Compound & Space group & Case & Theory & Remark & Result \\
\hline
alpha-Al2O3 & - & vacancy–carbon defect pair (V_{O}–C_{Al}), net magnetization 0 μB (q = +3), 1 μB (q = +2), metastable geometry for q = +3 & DFT (r2SCAN) & one charge is never the lowest (negative U); such values missed their lab check & relaxation energy (charge +3, from the geometry of charge +2) 2.14 eV; Huang Rhys factor (charge +3, from the geometry of charge +2) 28; effective phonon energy (charge +3, along the +3/+2 configuration coordinate) 70 meV; relaxation energy (charge +2, from the geometry of charge +3) 2.17 eV; Huang Rhys factor (charge +2, from the geometry of charge +3) 27; effective phonon energy (charge +2, along the +3/+2 configuration coordinate) 77 meV \\
InGaZnO4 & P2/m & N on O's site next to a vacancy of Zn, with its cations ordered, on the O site with 2 Ga + 2 Zn neighbours at a mean 2.03 Å, net spin 0 μB at charge -1 and 1 μB at charge -2, in a metastable form at charge -1 & HISS & one charge is never the lowest (negative U); a lower electronic state was found; such values missed their lab check & relaxation energy (charge -1, from the geometry of charge -2) 0.90 eV; Huang Rhys factor (charge -1, from the geometry of charge -2) 24; effective phonon energy (charge -1, along the -1/-2 configuration coordinate) 32 meV; relaxation energy (charge -2, from the geometry of charge -1) 1.04 eV; Huang Rhys factor (charge -2, from the geometry of charge -1) 26; effective phonon energy (charge -2, along the -1/-2 configuration coordinate) 35 meV \\
zinc-blende InP & F-43m & Ag on In's site, net spin 2 μB at charge 0 and 1 μB at charge -1 & hybrid DFT (HSE06) & such values missed their lab check & relaxation energy (charge 0, from the geometry of charge -1) 0.11 eV; Huang Rhys factor (charge 0, from the geometry of charge -1) 7.6; effective phonon energy (charge 0, along the 0/-1 configuration coordinate) 11 meV; relaxation energy (charge -1, from the geometry of charge 0) 0.12 eV; Huang Rhys factor (charge -1, from the geometry of charge 0) 8.3; effective phonon energy (charge -1, along the 0/-1 configuration coordinate) 12 meV \\
Si & - & selenium–sulfur defect pair (Se_{Si}–S_{Si}), overall spin moment 0 μB when the defect charge is +2, 1 μB when it is +1 & hybrid DFT (HSE06) & such values missed their lab check & relaxation energy (charge +2, from the geometry of charge +1) 0.02 eV; Huang Rhys factor (charge +2, from the geometry of charge +1) 0.90; effective phonon energy (charge +2, along the +2/+1 configuration coordinate) 25 meV; relaxation energy (charge +1, from the geometry of charge +2) 0.02 eV; Huang Rhys factor (charge +1, from the geometry of charge +2) 0.86; effective phonon energy (charge +1, along the +2/+1 configuration coordinate) 24 meV \\
CdTe & - & cadmium-site ruthenium, net magnetization 3 μB (q = +1), 4 μB (q = 0), metastable geometry for q = +1 & hybrid DFT (HSE06) & a lower electronic state was found; from an extrapolated curve; such values missed their lab check & relaxation energy (charge +1, from the geometry of charge 0) 0.22 eV; Huang Rhys factor (charge +1, from the geometry of charge 0) 27 \\
AlN & - & interstitial oxygen atom, net magnetization 1 μB (q = -1), 0 μB (q = -2), metastable geometry for q = -1 & DD-r²SCAN & one charge is never the lowest (negative U); such values missed their lab check & relaxation energy (charge -1, from the geometry of charge -2) 1.06 eV; Huang Rhys factor (charge -1, from the geometry of charge -2) 21; effective phonon energy (charge -1, along the -1/-2 configuration coordinate) 44 meV; relaxation energy (charge -2, from the geometry of charge -1) 1.74 eV; Huang Rhys factor (charge -2, from the geometry of charge -1) 35; effective phonon energy (charge -2, along the -1/-2 configuration coordinate) 47 meV \\
BN & F-43m & Mn on B's site, net spin 4 μB at charge 0 and 5 μB at charge -1 & HISS & such values missed their lab check & relaxation energy (charge 0, from the geometry of charge -1) 0.60 eV; Huang Rhys factor (charge 0, from the geometry of charge -1) 5.7; effective phonon energy (charge 0, along the 0/-1 configuration coordinate) 95 meV; relaxation energy (charge -1, from the geometry of charge 0) 0.65 eV; Huang Rhys factor (charge -1, from the geometry of charge 0) 6.0; effective phonon energy (charge -1, along the 0/-1 configuration coordinate) 99 meV \\
zircon-type HfSiO4 & - & hafnium-site zinc, overall spin moment 1 μB when the defect charge is -1, 0 μB when it is -2 & DFT (r2SCAN) & one charge is never the lowest (negative U); less sure for a partly filled level; from an extrapolated curve; such values missed their lab check & relaxation energy (charge -1, from the geometry of charge -2) 0.42 eV; Huang Rhys factor (charge -1, from the geometry of charge -2) 8.6 \\
ZnTe & - & zinc-site germanium, overall spin moment 0 μB when the defect charge is +2, 1 μB when it is +1 & DD-r²SCAN & such values missed their lab check & relaxation energy (charge +2, from the geometry of charge +1) 0.31 eV; Huang Rhys factor (charge +2, from the geometry of charge +1) 19; effective phonon energy (charge +2, along the +2/+1 configuration coordinate) 15 meV; relaxation energy (charge +1, from the geometry of charge +2) 0.34 eV; Huang Rhys factor (charge +1, from the geometry of charge +2) 22; effective phonon energy (charge +1, along the +2/+1 configuration coordinate) 15 meV \\
ZnSe & - & selenium self-interstitial, overall spin moment 1 μB when the defect charge is +1, 0 μB when it is 0 & DD-r²SCAN & such values missed their lab check & relaxation energy (charge +1, from the geometry of charge 0) 0.32 eV; Huang Rhys factor (charge +1, from the geometry of charge 0) 24; effective phonon energy (charge +1, along the +1/0 configuration coordinate) 12 meV; relaxation energy (charge 0, from the geometry of charge +1) 0.41 eV; Huang Rhys factor (charge 0, from the geometry of charge +1) 27; effective phonon energy (charge 0, along the +1/0 configuration coordinate) 14 meV \\
monoclinic ZrO2 & P21/c & interstitial Zr, net spin 0 μB at charge +4 and 1 μB at charge +3 & hybrid DFT (HSE06) & an unsure charge correction; such values missed their lab check & relaxation energy (charge +4, from the geometry of charge +3) 0.83 eV; Huang Rhys factor (charge +4, from the geometry of charge +3) 15; effective phonon energy (charge +4, along the +4/+3 configuration coordinate) 46 meV; relaxation energy (charge +3, from the geometry of charge +4) 0.84 eV; Huang Rhys factor (charge +3, from the geometry of charge +4) 15; effective phonon energy (charge +3, along the +4/+3 configuration coordinate) 46 meV \\
cubic Y2O3 & Ia-3 & Sn on Y's site, on the Y site with 6 O neighbours at a mean 2.28 Å, net spin 0 μB at charge -1 and 1 μB at charge -2 & HISS & one charge is never the lowest (negative U); such values missed their lab check & relaxation energy (charge -1, from the geometry of charge -2) 1.57 eV; Huang Rhys factor (charge -1, from the geometry of charge -2) 56; effective phonon energy (charge -1, along the -1/-2 configuration coordinate) 24 meV; effective phonon energy (charge -2, along the -1/-2 configuration coordinate) 18 meV \\
4H-SiC & - & silicon-site ruthenium, hexagonal Si site, spin moment 1 μB in charge state +1 and 0 μB in charge state 0 & DFT (r2SCAN) & such values missed their lab check & relaxation energy (charge +1, from the geometry of charge 0) 0.22 eV; Huang Rhys factor (charge +1, from the geometry of charge 0) 2.7; effective phonon energy (charge +1, along the +1/0 configuration coordinate) 69 meV; relaxation energy (charge 0, from the geometry of charge +1) 0.22 eV; Huang Rhys factor (charge 0, from the geometry of charge +1) 2.7; effective phonon energy (charge 0, along the +1/0 configuration coordinate) 71 meV \\
GaN & - & vacancy–phosphorus defect pair (V_{N}–P_{N}), overall spin moment 0 μB when the defect charge is +3, 1 μB when it is +2 & DFT (r2SCAN) & one charge is never the lowest (negative U); one charge would lose its carrier to a band; such values missed their lab check & relaxation energy (charge +3, from the geometry of charge +2) 0.70 eV; Huang Rhys factor (charge +3, from the geometry of charge +2) 33; effective phonon energy (charge +3, along the +3/+2 configuration coordinate) 18 meV; relaxation energy (charge +2, from the geometry of charge +3) 0.86 eV; Huang Rhys factor (charge +2, from the geometry of charge +3) 39; effective phonon energy (charge +2, along the +3/+2 configuration coordinate) 19 meV \\
ZnO & - & oxygen-site arsenic, net magnetization 1 μB (q = +2), 2 μB (q = +1), metastable geometry for q = +2 & HISS & one charge is never the lowest (negative U); a lower electronic state was found; such values missed their lab check & relaxation energy (charge +2, from the geometry of charge +1) 0.65 eV; Huang Rhys factor (charge +2, from the geometry of charge +1) 25; effective phonon energy (charge +2, along the +2/+1 configuration coordinate) 20 meV; relaxation energy (charge +1, from the geometry of charge +2) 0.77 eV; Huang Rhys factor (charge +1, from the geometry of charge +2) 27; effective phonon energy (charge +1, along the +2/+1 configuration coordinate) 24 meV \\
rutile TiO2 & P42/mnm & Hg on Ti's site, net spin 0 μB at charge 0 and 1 μB at charge -1, in a metastable form at charge 0 & HISS & one charge is never the lowest (negative U); depends on the cell's size; such values missed their lab check & relaxation energy (charge 0, from the geometry of charge -1) 1.07 eV; Huang Rhys factor (charge 0, from the geometry of charge -1) 17; effective phonon energy (charge 0, along the 0/-1 configuration coordinate) 55 meV; relaxation energy (charge -1, from the geometry of charge 0) 1.21 eV; Huang Rhys factor (charge -1, from the geometry of charge 0) 20; effective phonon energy (charge -1, along the 0/-1 configuration coordinate) 54 meV \\
ZrSiO4 & I41/amd & vacancy of Si, net spin 1 μB at charge -1 and 0 μB at charge -2, in a metastable form at charge -1 & HISS & one charge is never the lowest (negative U); such values missed their lab check & relaxation energy (charge -1, from the geometry of charge -2) 1.94 eV; Huang Rhys factor (charge -1, from the geometry of charge -2) 63; effective phonon energy (charge -1, along the -1/-2 configuration coordinate) 27 meV; relaxation energy (charge -2, from the geometry of charge -1) 1.90 eV; Huang Rhys factor (charge -2, from the geometry of charge -1) 44; effective phonon energy (charge -2, along the -1/-2 configuration coordinate) 39 meV \\
wurtzite BeO & - & beryllium-site boron, net magnetization 0 μB (q = -3), 1 μB (q = -4), metastable geometry for q = -3 & DFT (r2SCAN) & the same atoms are lower as another defect; an unsure charge correction; such values missed their lab check & relaxation energy (charge -3, from the geometry of charge -4) 1.54 eV; Huang Rhys factor (charge -3, from the geometry of charge -4) 22; effective phonon energy (charge -3, along the -3/-4 configuration coordinate) 60 meV; relaxation energy (charge -4, from the geometry of charge -3) 1.79 eV; Huang Rhys factor (charge -4, from the geometry of charge -3) 25; effective phonon energy (charge -4, along the -3/-4 configuration coordinate) 65 meV \\
m-HfO2 & - & lithium–titanium defect pair (Li_{i}–Ti_{Hf}), overall spin moment 1 μB when the defect charge is +2, 0 μB when it is +1 & DD-r²SCAN & the same atoms are lower as another defect; from an extrapolated curve; such values missed their lab check & relaxation energy (charge +2, from the geometry of charge +1) 1.21 eV; Huang Rhys factor (charge +2, from the geometry of charge +1) 35 \\
rutile SnO2 & P42/mnm & P on O's site, net spin 1 μB at charge +4 and 0 μB at charge +3 & DD-r²SCAN & it has rearranged away from the named sites; one charge is never the lowest (negative U); the same atoms are lower as another defect; an unsure charge correction; such values missed their lab check & relaxation energy (charge +4, from the geometry of charge +3) 0.73 eV; Huang Rhys factor (charge +4, from the geometry of charge +3) 17; effective phonon energy (charge +4, along the +4/+3 configuration coordinate) 33 meV; effective phonon energy (charge +3, along the +4/+3 configuration coordinate) 29 meV; emission width at 0 K (hole capture at charge +3) 0.46 eV \\
GaAs & - & vacancy–tellurium defect pair (V_{Ga}–Te_{As}), overall spin moment 1 μB when the defect charge is -1, 0 μB when it is -2 & DD-r²SCAN & from an extrapolated curve; such values missed their lab check & relaxation energy (charge -1, from the geometry of charge -2) 0.13 eV; Huang Rhys factor (charge -1, from the geometry of charge -2) 11 \\
diamond-cubic Ge & Fd-3m & C on Ge's site next to N on Ge's site, net spin 1 μB at charge -2 and 0 μB at charge -3 & DFT (r2SCAN) & it has rearranged away from the named sites; one charge is never the lowest (negative U); depends on the cell's size; one charge would lose its carrier to a band; such values missed their lab check & relaxation energy (charge -2, from the geometry of charge -3) 0.05 eV; Huang Rhys factor (charge -2, from the geometry of charge -3) 4.4; effective phonon energy (charge -2, along the -2/-3 configuration coordinate) 10 meV; relaxation energy (charge -3, from the geometry of charge -2) 0.07 eV; Huang Rhys factor (charge -3, from the geometry of charge -2) 5.6; effective phonon energy (charge -3, along the -2/-3 configuration coordinate) 12 meV \\
bixbyite In2O3 & Ia-3 & N on O's site next to interstitial H, net spin 1 μB at charge +3 and 0 μB at charge +2, in a metastable form at charge +2 & hybrid DFT (HSE06) & it has rearranged away from the named sites; one charge is never the lowest (negative U); a lower electronic state was found; the pair isn't bound at some charges; such values missed their lab check & relaxation energy (charge +3, from the geometry of charge +2) 1.24 eV; Huang Rhys factor (charge +3, from the geometry of charge +2) 41; effective phonon energy (charge +3, along the +3/+2 configuration coordinate) 27 meV; relaxation energy (charge +2, from the geometry of charge +3) 1.47 eV; Huang Rhys factor (charge +2, from the geometry of charge +3) 43; effective phonon energy (charge +2, along the +3/+2 configuration coordinate) 31 meV \\
β-Si3N4 & P63/m & Ge on Si's site next to P on Si's site, net spin 0 μB at charge -1 and 1 μB at charge -2, in a metastable form at charge -2 & HISS & it has rearranged away from the named sites; one charge is never the lowest (negative U); such values missed their lab check & relaxation energy (charge -1, from the geometry of charge -2) 1.67 eV; Huang Rhys factor (charge -1, from the geometry of charge -2) 36; effective phonon energy (charge -1, along the -1/-2 configuration coordinate) 42 meV; effective phonon energy (charge -2, along the -1/-2 configuration coordinate) 41 meV; emission width at 0 K (hole capture at charge -2) 0.68 eV \\
alpha-quartz SiO2 & P3_221 & fluorine–nitrogen defect pair (F_{i}–N_{O}), overall spin moment 1 μB when the defect charge is +1, 0 μB when it is 0 & hybrid DFT (HSE06) & such values missed their lab check & relaxation energy (charge +1, from the geometry of charge 0) 1.41 eV; Huang Rhys factor (charge +1, from the geometry of charge 0) 25; effective phonon energy (charge +1, along the +1/0 configuration coordinate) 48 meV; relaxation energy (charge 0, from the geometry of charge +1) 1.60 eV; Huang Rhys factor (charge 0, from the geometry of charge +1) 25; effective phonon energy (charge 0, along the +1/0 configuration coordinate) 56 meV \\
C & Fd-3m & Zn on C's site, net spin 3 μB at charge +1 and 2 μB at charge 0 & DFT (r2SCAN) & the spin is unsure; such values missed their lab check & relaxation energy (charge +1, from the geometry of charge 0) 0.17 eV; Huang Rhys factor (charge +1, from the geometry of charge 0) 2.7; effective phonon energy (charge +1, along the +1/0 configuration coordinate) 64 meV; relaxation energy (charge 0, from the geometry of charge +1) 0.11 eV; Huang Rhys factor (charge 0, from the geometry of charge +1) 1.7; effective phonon energy (charge 0, along the +1/0 configuration coordinate) 63 meV \\
HfZrO4 & Pc & C on O's site next to interstitial H, on the O site with 2 Hf + 2 Zr neighbours at a mean 2.19 Å, net spin 1 μB at charge -2 and 0 μB at charge -3, in a metastable form at charge -2 & hybrid DFT (HSE06) & one charge is never the lowest (negative U); such values missed their lab check & relaxation energy (charge -2, from the geometry of charge -3) 0.95 eV; Huang Rhys factor (charge -2, from the geometry of charge -3) 24; effective phonon energy (charge -2, along the -2/-3 configuration coordinate) 32 meV; relaxation energy (charge -3, from the geometry of charge -2) 0.99 eV; Huang Rhys factor (charge -3, from the geometry of charge -2) 25; effective phonon energy (charge -3, along the -2/-3 configuration coordinate) 33 meV \\
tetragonal SrTiO3 & I4/mcm & titanium-site tungsten, overall spin moment 0 μB when the defect charge is +2, 1 μB when it is +1 & HISS & depends on the cell's size; may include a distortion of the host itself; such values missed their lab check & relaxation energy (charge +2, from the geometry of charge +1) 1.07 eV; Huang Rhys factor (charge +2, from the geometry of charge +1) 18; effective phonon energy (charge +2, along the +2/+1 configuration coordinate) 54 meV; effective phonon energy (charge +1, along the +2/+1 configuration coordinate) 53 meV; emission width at 0 K (hole capture at charge +1) 0.62 eV \\
zinc-blende SiGe & F-43m & Au on Si's site, an ordered alloy, net spin 0 μB at charge -1 and 1 μB at charge -2 & HISS & the spin is unsure; the same atoms are lower as another defect; such values missed their lab check & relaxation energy (charge -1, from the geometry of charge -2) 0.12 eV; Huang Rhys factor (charge -1, from the geometry of charge -2) 7.4; effective phonon energy (charge -1, along the -1/-2 configuration coordinate) 16 meV; relaxation energy (charge -2, from the geometry of charge -1) 0.11 eV; Huang Rhys factor (charge -2, from the geometry of charge -1) 7.3; effective phonon energy (charge -2, along the -1/-2 configuration coordinate) 15 meV \\
zinc blende ZnS & F-43m & zinc-site titanium, overall spin moment 1 μB when the defect charge is +1, 2 μB when it is 0 & hybrid DFT (HSE06) & such values missed their lab check & relaxation energy (charge +1, from the geometry of charge 0) 0.38 eV; Huang Rhys factor (charge +1, from the geometry of charge 0) 12; effective phonon energy (charge +1, along the +1/0 configuration coordinate) 30 meV; relaxation energy (charge 0, from the geometry of charge +1) 0.38 eV; Huang Rhys factor (charge 0, from the geometry of charge +1) 12; effective phonon energy (charge 0, along the +1/0 configuration coordinate) 30 meV \\
monoclinic Ga2O3 & - & vacancy–nitrogen defect pair (V_{O}–N_{O}), O sites with 3 Ga ligands, mean bond length 1.91 Å, and 4 Ga ligands, mean bond length 2.01 Å, net spin moment 1 μB when the charge is 0 and 0 μB when it is -1, metastable geometry at charge -1 & hybrid DFT (HSE06) & one charge is never the lowest (negative U); such values missed their lab check & relaxation energy (charge 0, from the geometry of charge -1) 1.25 eV; Huang Rhys factor (charge 0, from the geometry of charge -1) 42; effective phonon energy (charge 0, along the 0/-1 configuration coordinate) 25 meV; relaxation energy (charge -1, from the geometry of charge 0) 1.11 eV; Huang Rhys factor (charge -1, from the geometry of charge 0) 36; effective phonon energy (charge -1, along the 0/-1 configuration coordinate) 25 meV \\
hexagonal La2O3 & P-3m1 & lanthanum-site nickel, overall spin moment 3 μB when the defect charge is 0, 2 μB when it is -1 & DFT (r2SCAN) & such values missed their lab check & relaxation energy (charge 0, from the geometry of charge -1) 1.06 eV; Huang Rhys factor (charge 0, from the geometry of charge -1) 24; effective phonon energy (charge 0, along the 0/-1 configuration coordinate) 39 meV; relaxation energy (charge -1, from the geometry of charge 0) 1.14 eV; Huang Rhys factor (charge -1, from the geometry of charge 0) 28; effective phonon energy (charge -1, along the 0/-1 configuration coordinate) 36 meV \\